DFT results

Formula  Space group  System  Theory  Result
SnZnO$_3$  R$\bar{3}$c, rhombohedral  -  DFT-r2SCAN  heat of formation -1.76 eV/atom
Zn$_4$S$_3$Te  Cm, monoclinic  neutral Te vacancy defect (VTe) (site 1 of 2), calculated in a cell of 32 atoms  DFT-HSE06  average outward displacement of the defect's nearest neighbors -0.150 Å; displacement d$_{max}$ of the most displaced host atom 0.734 Å